First-principles data

dangling bond on a silicon atom with two Si and one O nearest neighbors, in the vicinity of the HfSiO4/Si(001) interface (0.7 Å into the Si from interface 1, the upper (001) face of Si against HfSiO4, total charge 0, reaction: Si• + H2O → Si-OH + H) was studied in HISS (remark: one path at one site in one model; the released atom ends up bonded, not free; not checked against measurements), where its energy of the reaction-path end point relative to the neutral dangling bond and H2O at infinite separation equals -0.63 eV.